Calculated properties

Q: What does r2SCAN meta-GGA give for Pb substituting for Al (site 1 of 2) in D022 TaAl3 (I4/mmm) (1 in 27)?
A: The substitution energy E_sub is 2.8 eV.

Task: estimate the PET-OMat-S (machine-learned potential) result for Zn substituting for Bi (site 2 of 2) in GeBi4Se7 (P-3m1) (1 in 12) (remark: doubtful: it includes the strain energy of another functional's geometry).
Answer: substitution energy E_sub 0.3 eV

Task: estimate the r2SCAN+SOC result for Be on the Al site in MoAl12 (Im-3, no. 204) (1 out of 48) (remark: doubtful).
Answer: substitution energy E_sub 0.9 eV

Task: estimate the r2SCAN+D3(BJ)-ATM result for P on the O site in SrZnO2 (P3_121, no. 152) (1 out of 18).
Answer: substitution energy E_sub 4.9 eV

Task: estimate the SOGGA result for Ga on the Si site in La5Si2Sb (Fmmm, no. 69) (1 out of 8) (remark: doubtful: it includes the strain energy of another functional's geometry).
Answer: substitution energy E_sub 0.5 eV

Task: estimate the MACE-MPA-0+D3(BJ) (machine-learned potential) result for C on the N site in LiCa2NSe (P4/mmm, no. 123) (1 out of 8).
Answer: substitution energy E_sub 3.4 eV

Q: What does PET-MAD-S 1.6 (machine-learned potential) give for P on the Sb site in CdSb2 (P-3m1, no. 164) (1 out of 18)?
A: The substitution energy E_sub is 0.4 eV.

Q: What does r2SCAN meta-GGA give for Pd on the Pt site (next to 5 Al and 7 Pt) in Pt5Al3 (Pbam, no. 55) (1 out of 20)?
A: The substitution energy E_sub is 0.1 eV.

Task: estimate the MACE-MPA-0 (machine-learned potential) result for Ru substituting for Co (4-fold site) in YCo2P2 (P4/nmm) (1 in 16).
Answer: substitution energy E_sub -0.1 eV

Q: What does optB86b-vdW give for Sn on the Si site in ZnSiO3 (Ibam, no. 72) (1 out of 12) (remark: doubtful: it includes the strain energy of another functional's geometry)?
A: The substitution energy E_sub is 4.6 eV.

Task: estimate the r2SCAN meta-GGA result for Zn on the Cu site in Ba2Pd6CuP (R-3m, no. 166) (1 out of 4).
Answer: substitution energy E_sub -0.7 eV

Q: What does PET-OMat-S (machine-learned potential) give for Ga on the Pb site in PbB4O7 (Pmn2_1, no. 31) (1 out of 4)?
A: The substitution energy E_sub is 1.5 eV.

Q: What does DFT (PBEsol) give for Sn substituting for Ge in Ag2GeS3 (Cmc21) (1 in 6)?
A: The substitution energy E_sub is 0.0 eV.

Task: estimate the DFT (PBEsol) result for P on the O site (3-fold site) in β-CoSO4 (1 out of 32) (remark: not the ground state).
Answer: substitution energy E_sub 3.5 eV

Q: What does DFT (PBEsol) give for Mo on the Nb site (site 1 of 5) in TiNb10 (C2/m, no. 12) (1 out of 30)?
A: The substitution energy E_sub is -0.2 eV.

Task: estimate the HSE06 hybrid DFT result for vanadium on the Sn site in NbSnS2Se2 (P-3m1, no. 164) (1 out of 4) (remark: doubtful: it includes the strain energy of another functional's geometry).
Answer: substitution energy E_sub -2.0 eV